{"compound": "ScAlN2", "space_group": "P3m1", "system": "Ge_Al (site 1 of 2), site fraction 1/8", "method": "r²SCAN+rVV10", "remark": "doubtful", "total spin magnetic moment of the cell [μ_B]": 0.000, "largest local magnetic moment (spin contribution) [μ_B]": 0.000}
{"compound": "Ti3Rh2NiGaAl2", "space_group": "Amm2", "system": "Ni_Ti^{×} (site 2 of 2), supercell of 27 atoms", "method": "HSE", "average DOS within approximately ±0.4 eV of the Fermi level [states/eV per atom]": 0.388}
{"compound": "NaGeSb", "space_group": "P6_3mc", "system": "(10-10)-oriented surface, 10.4 Å thick film", "method": "GGA-PBEsol", "work function φ [eV]": 3.7}
{"compound": "HgGa2Se2", "space_group": "C2/m", "system": "(010) surface, 9.3 Å film", "method": "r²SCAN", "ionization energy [eV]": 5.2}
{"compound": "BaSrO4", "space_group": "Cmmm", "method": "HSE", "volume per atom [Å^3/atom]": 15}
{"compound": "PbMn2Cl6", "space_group": "P-31m", "method": "HSE12s", "directional harmonic mean hole mass ⟨1/m_h*⟩⁻¹ [m₀]": 0.890, "largest local magnetic moment (spin contribution) [μ_B]": 4.672}
{"compound": "InAl5N5As", "space_group": "P3m1", "method": "HSE", "average DOS within approximately ±0.4 eV of the Fermi level [states/eV per atom]": 0.070}
{"compound": "Mn2CoAl", "space_group": "F-43m", "system": "Ga_Co, site fraction 1/8", "method": "GGA-PBEsol", "remark": "doubtful", "total spin magnetic moment of the cell [μ_B]": 16, "largest local magnetic moment (spin contribution) [μ_B]": 2.465}
{"compound": "MgSe2", "space_group": "Pnnm", "system": "Mg_i^{×}, 24-atom cell, Se-rich growth conditions", "method": "PBEsol+D3(BJ)", "remark": "doubtful: it includes the strain energy of another functional's geometry", "E_form [eV]": 1.6}
{"compound": "MgZn6O7", "space_group": "Cm", "method": "GW (G₀W₀@r²SCAN)", "calculated max. energy gap near E_F [eV]": 2.649, "calculated occupied-unoccupied gap [eV]": 2.649}
{"compound": "Ti6PdIn", "space_group": "Pm-3", "system": "V_Pd^{×}, supercell of 32 atoms", "method": "r²SCAN", "mean outward NN displacement Δr around the defect [Å]": 0.064, "largest displacement magnitude among host-lattice atoms [Å]": 0.068}
{"compound": "MgYIr4", "space_group": "F-43m", "system": "Pt_Ir, with 3.12% platinum", "method": "r²SCAN", "average DOS within approximately ±0.4 eV of the Fermi level [states/eV per atom]": 0.758}